Computed values

With HSE06 ΔSCF on r²SCAN+rVV10 geometries, we obtain for a surface O atom (bonded to H, and to C of the adsorbate; donating an H bond to O; 1.1 Å below the adsorbate-free surface's top heavy atom) beside reacted C2H2 (turned into C2H3O (with OH from the slab, on Al)) on amorphous Al2O3 with 7.2 OH groups/nm² (θ = 0.90 nm⁻²) (remark: one small patch, and a learned potential made the glass; the surface is metastable, as it has a lower form; other products may be lower) a core-level O 1s binding energy (from the vacuum level of the adsorbate-free surface, calibrated to one measured line) of 537.86 eV and a core-level O 1s binding-energy shift (relative to the substrate's own line) of 1.87 eV.
Calculations on a surface O atom (bonded to H and Si, and to Zr of the adsorbate; level with the adsorbate-free surface's top heavy atom) beside the adsorbed product of the step O-Zr(C5H5)(NMe2)2* + H → O-Zr(C5H5)(NMe2)* + HNMe2 (earlier: ZrCp(NMe2)3 binds at O-H and loses NMe2 as HNMe2) on α-cristobalite SiO2(101) with 4.9 single silanols per nm² (coverage 0.61 per nm²) with r²SCAN ΔSCF on r²SCAN+rVV10 geometries (remark: its lab check passed, but had no case like this; the product may have lower forms; less sure, as electrons probably drifted into a level that the hole pulls down) yield a core-level O 1s binding energy (from the vacuum level of the adsorbate-free surface, calibrated to one measured line) of 539.19 eV, a core-level O 1s binding-energy shift (relative to the substrate's own line) of 1.22 eV and a final-state (screening) part of the O 1s shift (relative to the substrate's own line) of -0.02 eV.
With HSE06 ΔSCF on r²SCAN+rVV10 geometries, we obtain for an O atom (bonded to C, and to Hf of the surface) of intact adsorbed acetic acid on amorphous HfO2 with 6.7 OH groups/nm² (θ = 0.84 nm⁻²) (remark: its lab check passed, but had no case like this; one small patch, and a learned potential made the glass) a core-level O 1s binding energy (from the vacuum level of the adsorbate-free surface, calibrated to one measured line) of 537.34 eV and a core-level O 1s binding-energy shift (relative to the substrate's own line) of 2.99 eV.